Calculations on the reaction [C5HF6O2]* + Ru(tmm)(CO)3 → [C5HF6O2]Ru(tmm)(CO)2* + CO (Ru(tmm)(CO)3 = tricarbonyl(trimethylenemethane)ruthenium) at a full inhibitor layer of hexafluoroacetylacetone (enol) (bound by Hhfac + NH2* → C5HO2F6* + NH3; 1.7 per nm²), less one molecule per cell, on amorphous Si3N4 with 4.3×10¹⁴ cm⁻² NH2 and 4.3×10¹⁴ cm⁻² NH (lateral cell area: 1.16 nm²) with optB88-vdW//r2SCAN+rVV10 (remark: not checked against measurements; its edge-sharing tetrahedra may be unusually reactive; one patch of a glass that a learned potential made; the slab has a lower form) yield a transition-state energy (relative to the separated reactants) of 0.95 eV, an activation barrier (from the adsorbed state) of 1.89 eV, a reaction energy (from the separated reactants to the adsorbed products) of 0.42 eV and a reaction energy (from the separated reactants to the separated products) of 0.70 eV. Calculations on the reaction P-O + NH3 → P-NH2 + H-O of one molecule with one P-O bond in phosphosilicate glass (P/Si molar ratio 0.125, simulated as Si32P4O74) (local geometry of one site picked for a low-energy final state: 1.58 Å bond from the attacked P (4 O ligands) to the leaving O (bound to 1 P and 1 Si, 147° apart)) with PBE0-D3(BJ) on r2SCAN+rVV10 geometries (remark: barely checked against measurements; the glass is a bond-switching model; probably about 0.2 eV too low, to judge by coupled cluster on molecules; the highest of 2 saddles; the H passes by way of another atom; a higher saddle may lie on the way) yield a transition-state energy (relative to the free gas and the empty glass) of 1.14 eV. Calculations on the reaction Si-O + HCl → Si-Cl + H-O of one molecule with one Si-O bond in amorphous-phase SiO2 (for one 1.63 Å Si–O bond chosen for its low-energy transition state, attacked Si coordinated by 4 O, leaving O by 2 Si, Si–O–Si angle 122°) with r2SCAN+rVV10 (remark: barely checked against measurements; a learned potential made the glass; probably about 0.2 eV too low, to judge by coupled cluster on molecules; the highest of 2 saddles) yield a transition-state energy (relative to the free gas and the empty glass) of 0.72 eV and an activation barrier (from the molecule's lowest state beside the bond) of 1.18 eV. With optB88-vdW//r2SCAN+rVV10, we obtain for the reaction Ru(EtCp)(dmpd) → Ru(dmpd)* + EtCp* (Ru(EtCp)(dmpd) = (2,4-dimethylpentadienyl)(ethylcyclopentadienyl)ruthenium) at a full inhibitor layer of aniline (bound by aniline → C6H6N* + ½ H2; 4.5 per nm²) on bare TiN(100) surface (lateral cell area: 1.78 nm²) (remark: not checked against measurements; a structure isn't fully relaxed; a surface atom is drawn up, over an unknown barrier; from a constrained structure, not a true saddle; its electronic state is in doubt) a transition-state energy (relative to the separated reactants) of 4.93 eV, an activation barrier (from the adsorbed state) of 5.63 eV and a shift of the transition-state energy by the inhibitor (inhibited less uninhibited surface, each at its best site) of 4.74 eV. With optB88-vdW//r2SCAN+rVV10, we obtain for the reaction [C6H13S]* + Mo(CO)6 → [C6H13S]Mo(CO)5* + CO at a full inhibitor layer of hexanethiol (bound by HexSH + OH* → C6H13S* + H2O; 4.5 per nm²) on amorphous Al2O3 with 7.2×10¹⁴ OH/cm² (lateral cell area: 1.11 nm²) (remark: not checked against measurements; from a constrained structure, not a true saddle; one patch of a glass that a learned potential made; the slab has a lower form) a transition-state energy (relative to the separated reactants) of 2.32 eV and an activation barrier (from the adsorbed state) of 2.94 eV. Calculations on the reaction [C4H7O]* + Ru(PhEt)(Et-chd) → [C4H7O]Ru(PhEt)* + Et-chd (Ru(PhEt)(Et-chd) = (1-ethyl-1,4-cyclohexadiene)(ethylbenzene)ruthenium) at a full inhibitor layer of butanal (bound by butanal → C4H7O* + ½ H2; 3.8 per nm²) on bare Ru(0001) surface (lateral cell area: 1.57 nm²) with r2SCAN+rVV10 (remark: not checked against measurements; from a constrained structure, not a true saddle) yield a transition-state energy (relative to the separated reactants) of 1.32 eV and an activation barrier (from the adsorbed state) of 2.23 eV. With r2SCAN on r2SCAN+rVV10 geometries, we obtain for the reaction Si-O + NH3 → Si-NH2 + H-O of one molecule with one Si-O bond in borophosphosilicate glass (BPSG) with 3 B and 2 P atoms per 14 Si atoms (Si28B6P4O75 cell) (averaged over 3 representative bonds) (remark: barely checked against measurements; the glass is a bond-switching model; probably about 0.2 eV too low, to judge by coupled cluster on molecules; at some sites a higher saddle may lie on the way) a transition-state energy (relative to the free gas and the empty glass) of 1.95 eV. With PBE0-D3(BJ) on r2SCAN+rVV10 geometries, we obtain for the reaction Si-N + H2O → Si-OH + H-N of one molecule with one Si-N bond in amorphous-phase Si2N2O (a single typical 1.75 Å bond between the attacked Si (bound to 4 N) and the leaving N (bound to 3 Si, angles to the bond 90° and 151°)) (remark: barely checked against measurements; a learned potential made the glass; probably about 0.2 eV too low, to judge by coupled cluster on molecules) a transition-state energy (relative to the free gas and the empty glass) of 2.29 eV. Calculations on the reaction [C2H3O2]* + Hf(NEtMe)4 → NEtMe* + [C2H3O2]Hf(NEtMe)3* (Hf(NEtMe)4 = tetrakis(ethylmethylamido)hafnium) at a full inhibitor layer of acetic acid (bound by AcOH → C2H3O2* + ½ H2; 7.4 per nm²), less one molecule per cell, on bare W(110) surface (lateral cell area: 1.48 nm²) with rev-vdW-DF2//r2SCAN+rVV10 (remark: not checked against measurements; from a constrained structure, not a true saddle) yield a transition-state energy (relative to the separated reactants) of 4.11 eV and an activation barrier (from the adsorbed state) of 4.59 eV. With r2SCAN+rVV10, we obtain for the reaction Si-C + HF → Si-F + H-C of one molecule with one Si-C bond in amorphous hydrogenated silicon carbonitride (a-SiCN:H) containing 21 at.% hydrogen (Si46N32C26H28 model) (Si–C 1.91 Å, one bond taken as typical, target Si linked to 2 N and 2 C, outgoing C linked to 4 Si at 98°/118°/137° to the bond) (remark: barely checked against measurements; the glass is a bond-switching model; this glass's gap and easiest reactions may be those of defects; probably about 0.2 eV too low, to judge by coupled cluster on molecules) a transition-state energy (relative to the free gas and the empty glass) of 0.78 eV and an activation barrier (from the molecule's lowest state beside the bond) of 0.58 eV. Calculations on the reaction OH* + Hhfac → hfac* + H2O (Hhfac = hexafluoroacetylacetone (enol)) on amorphous HfO2 with 6.7×10¹⁴ OH/cm² (lateral cell area: 1.19 nm²) with optB88-vdW//r2SCAN+rVV10 (remark: r2SCAN+rVV10 missed its lab check on barriers; one patch of a glass that a learned potential made) yield a transition-state energy (relative to the separated reactants) of -1.47 eV and a largest barrier from a minimum on the path itself of 0.11 eV. Calculations on the reaction O-H* + HfCl4 → O-HfCl3* + HCl at a full inhibitor layer of trimethoxy(propyl)silane (bound by Si(nPr)(OMe)3 + H* → SiC5H13O2* + CH4O; 1.6 per nm²) on amorphous Ta2O5 with 4.7×10¹⁴ OH/cm² (lateral cell area: 1.27 nm²) with rev-vdW-DF2//r2SCAN+rVV10 (remark: not checked against measurements; one patch of a glass that a learned potential made; the slab has a lower form) yield a transition-state energy (relative to the separated reactants) of -0.57 eV, an activation barrier (from the adsorbed state) of 0.69 eV, a shift of the transition-state energy by the inhibitor (inhibited less uninhibited surface, each at its best site) of 0.57 eV, a reaction energy (from the separated reactants to the adsorbed products) of -0.94 eV and a reaction energy (from the separated reactants to the separated products) of -0.63 eV.